Computed values

LAK on r2SCAN geometries predicts that an O atom (bonded to 2 In, 1 Ga and 1 Zn at 1.93 to 2.39 Å) in low-density non-crystalline InGaZnO4 (mass density 5.24 g/cm³) (defect-free, quenched sample 1) (remark: such values missed their lab check; a learned potential made the glass) has a NQCC C_Q for ¹⁷O of 2.40 MHz.

r2SCAN with semicore states gives an O atom (bonded to 2 Ga and 1 Zn at 1.80 to 1.94 Å) in a-InGaZnO (In:Ga:Zn = 1:2:1) (defect-free, quenched sample 2) (remark: such values missed their lab check; a learned potential made the glass) a NQCC C_Q for ¹⁷O of 5.04 MHz.

DFT (r2SCAN) gives an O atom (bonded to 2 In and 1 Ga at 1.86 to 2.12 Å) (the higher in coupling of 2 such) in amorphous In-Ga oxide (In:Ga = 2:1) (defect-free, quenched sample 2) (remark: such values missed their lab check; a learned potential made the glass) a NQCC C_Q for ¹⁷O of 5.27 MHz and an EFG asymmetry parameter η of 0.47.